Simulation summary

| Formula | Space group | measured | Method | Remark | ΔHf [eV atom⁻¹] |
|---|---|---|---|---|---|
| orthorhombic GeS | Pnma | formation enthalpy = -69 kJ/mol (orthorhombic) | PET-OMat-S (machine-learned potential) | doubtful: it includes the strain energy of another functional's geometry | -0.26 |